Computed values

We ran rev-vdW-DF2 on Zr2Sn3MoSe12 (space group #149) (remark: doubtful: the cell and its end members may not have kept one structure) and found that its enthalpy of mixing ΔH_mix from the P-31c end members ZrSn2Se6 and ZrMo2Se6 is 9.340 meV atom⁻¹.

We ran optB88-vdW on ZrSnMoSe6 (space group P-31c) (remark: doubtful: it includes the strain energy of another functional's geometry) and found that its enthalpy of mixing ΔH_mix from the P-31c end members ZrSn2Se6 and ZrMo2Se6 is -2.202 meV atom⁻¹.